First-principles data

formula, symmetry, theory, remark, V/N [A^3/atom]
tetragonal SnNb7, "I4/mmm, tetragonal", HISS, -, 18.3
orthorhombic CoCr5, "Cmmm, orthorhombic", DFT (PBEsol), doubtful, 11.1